## FeMn (P-6m2), P-6m2 order with 56% unlike pairs
DFT (PBEsol) results
remark: doubtful: the cells may be in different spin or electronic states, so their differences needn't come from the stated change
energy relative to the ordered P-3m1 structure: 10.30 meV atom⁻¹

## Cu4AgRu2 (R3m)
SevenNet-0 (machine-learned potential) results
ΔH_f: 0.3 eV/atom

## GaFe6Ta (P4/mmm)
SCAN+rVV10 results
density of states within about 0.2 eV of the Fermi energy: 0.399 states/eV per atom
spin polarisation near the Fermi level: -57.30 %
maximum site-projected spin moment: 2.338 μ_B

## AlAuV4B2 (P-6m2), on the lattice of V4AuAlC2
hybrid DFT (HSE06) results
calculated band gap: 0.0 eV